At the r2SCAN+rVV10 level, ZB AlN containing 25% strontium and 25% tin (cation basis) (stress-free, one quasi-random Al24Sr12Sn12N48 cell) shows a mean net Bader charge of Al of 2.47 e, a mean net Bader charge of Sn of 1.92 e, a mean net Bader charge of Sr of 1.43 e and a mean net Bader charge of N of -2.07 e. According to r2SCAN+rVV10, ZB Al0.67Sc0.33N containing 2.08% calcium and 2.08% titanium (cation basis) (stress-free, one quasi-random Al30Sc16TiCaN48 cell) has a mean net Bader charge of Al of 2.48 e, a mean net Bader charge of Sc of 1.86 e, a mean net Bader charge of Ca of 1.41 e, a mean net Bader charge of Ti of 2.02 e and a mean net Bader charge of N of -2.24 e.